Calculated properties

molybdenum dichloride dioxide (MoO₂Cl₂) in R32, no. 155 | r2SCAN with independent particles and HSE06's gap | Abbe number V_d: 10.1 | difference in optical absorption threshold between polarizations: 0.12 eV | electronic contribution to the relative permittivity at the independent-particle level: 4.03 | photovoltaic efficiency limit for an absorber thickness of 500 nm: 1.1 % | linear absorption coefficient at a wavelength of 589 nm: 0.00 per μm